Computed values

formula & space group & case & functional & remark & result \\
\hline
monoclinic NbO4Sc & C2/c & - & HSE06 & - & unit-cell parameter a 6.796 Å; b-axis lattice constant 10.57 Å; c 4.931 Å; ρ_calc 5.114 g/cm3; average nearest-neighbor distance 1.919 Å; angle β between the conventional lattice vectors a and c 132.3 degrees \\
rhombohedral KScSe2(11-20) surface & R3m & 13.8 Å slab & HSE12s & - & electron affinity 2.36 eV \\
AgCu2PSe4 & I-42m & (100) surface, 14.3 Å film & N12-SX & - & ionization potential (IP) 5.78 eV \\
Sc3BC3 & P4/mmm & (110) surface, 7.0 Å film & LDA & - & density of states within about 0.2 eV of the Fermi energy 0.211 states/eV per atom \\
tetragonal As2Cr2Sr & I4/mmm & neutral chromium self-interstitial, 25-atom cell, chemical potentials of the pure elements & PET-OMat-S (machine-learned potential) & not the ground state & formation energy 2.40 eV \\
orthorhombic N2SiZn & - & indium-on-silicon substitution, 1 out of 8 & PBEsol & - & substitution energy 5.88 eV \\
trirutile-type Bi2MgO6 & - & zirconium-on-bismuth substitution, 1 out of 8 & LDA & doubtful: it includes the strain energy of another functional's geometry & substitution energy -5.96 eV \\
LiAlSiGeO6 & P2 & - & LDA & - & average electron effective mass 0.52 m₀ \\
tetragonal NiPdZn5 & P4/mmm & neutral zinc self-interstitial, 28-atom cell, chemical potentials of the pure elements & r²SCAN+rVV10 & - & formation energy -0.60 eV \\
monoclinic CoScSi2Zr & C2/m & - & vdW-DF3-opt1 & - & density of states within about 0.2 eV of the Fermi energy 0.558 states/eV per atom \\
orthorhombic Mg2S2SeZn & Cmc2_1 & - & TM & - & hole effective mass m_h* harmonically averaged over directions 0.642 m₀ \\
orthorhombic Ba2O3Sr & Immm & - & MACE-MPA-0 (machine-learned potential) & - & volume per atom 20.4 Å³/atom \\
tetragonal As2Fe4Y(100) surface & P4_2/mnm & 7.1 Å slab & PBEsol & - & average nearest-neighbor distance 2.387 Å; z_max − z_min of the slab's atomic positions 6.827 Å; shortest interatomic distance 2.265 Å \\
tetragonal Cu6GaO8 & I4/mmm & nickel-on-copper substitution, 1 out of 12 & r²SCAN & - & density of states within about 0.4 eV of the Fermi energy 0.429 states/eV per atom \\
SrMg5 & P6/mmm & Pb substituting for Mg (6-fold site), 1.67% Pb & r²SCAN & doubtful: differences from other cells or methods may come from unequal k-meshes, smearings or other settings & unit-cell parameter a 6.210 Å; c 5.011 Å; mean dopant–neighbour distance over the 6 closest atoms 3.104 Å \\
orthorhombic Ca3H2Pb(110) surface & Cmcm & 20.8 Å slab & HSEsol & - & ionization potential (IP) 3.14 eV \\